Computed values

Calculations on KLiCu2Br4 in #23 (-1% uniaxial deformation along [010]) with DFT-r2SCAN yield a lowest zone-center optical phonon frequency (negative if imaginary) of 36.94 cm⁻¹.
With DFT-r2SCAN, we obtain for In4P3As in R3m (remark: without LO-TO splitting) a maximum zone-center phonon frequency (no LO-TO splitting) of 330 cm⁻¹.
With DFT-HSE06, we obtain for In3N2P in #156 an electronic density of states near the Fermi level (within about 0.4 eV) of 0.049 states/eV per atom.
With AM05, we obtain for WVSi2 in #99 a formation energy from the elements of -0.46 eV atom⁻¹.
Calculations on BaAuCdGe2 in #119 with DFT (LDA) yield a theoretical band gap of 0.00 eV.
With PET-OMat-S (machine-learned potential), we obtain for BaNiZnAl2 in I4mm (remark: without LO-TO splitting) a maximum zone-center phonon frequency (no LO-TO splitting) of 259 cm⁻¹.
With HISS, we obtain for In3AlAsP3 in #25 an average volume per atom of 24.5 Å3/atom.
With DFT-HSE06, we obtain for MgHg3SeTe3 in R3m (+1.6% biaxial strain in the (0001) plane, other dimensions held) a theoretical min. direct gap of 0.191 eV, a strain energy of 5.004 meV/atom and a mean in-plane stress σ_∥ (positive = tensile) of 1.447 GPa.
With DFT-PBEsol, we obtain for KGeP in #186 a bulk modulus B_0 of 40 GPa.
With DFT-r2SCAN, we obtain for Ba4MgSe5 in R-3m an average volume per atom of 33.1 Å3/atom.
Calculations on Ni10SnSi in #12 with DFT-PBEsol yield a magnetic moment per atom of 0.12 Bohr magnetons per atom.
With DFT-r2SCAN, we obtain for In4AlP5 in I-4 an a-axis lattice constant of 9.191 Å, a c of 5.818 Å, a ρ_calc of 4.332 g/cm³ and a mean NN distance of 2.462 Å.
With PBEsol+DMFT, we obtain for In2CrN3 in C2/m a max. long-lived d moment (PM state) of 3.019 Bohr magnetons and a largest instantaneous d-shell magnetic moment of 3.193 Bohr magnetons.
Calculations on Y2VAsO8 in I-4m2 with r2SCAN+D3(BJ)-ATM yield a static dielectric constant of 10.0.
Calculations on CrIrSe in #63 with r2SCAN+D3(BJ) yield a formation energy from the elements of -0.25 eV atom⁻¹.
With DFT-r2SCAN, we obtain for Ca5MgTe6 in #157 an average κ_L at 300 K of 2.638 W m⁻¹ K⁻¹, a κ_ph(300 K) perpendicular to the c axis of 1.738 W m⁻¹ K⁻¹, a κ_ph ∥ c at 300 K of 4.437 W m⁻¹ K⁻¹ and an average lattice thermal conductivity of the isotopically pure crystal at 300 K of 2.667 W m⁻¹ K⁻¹.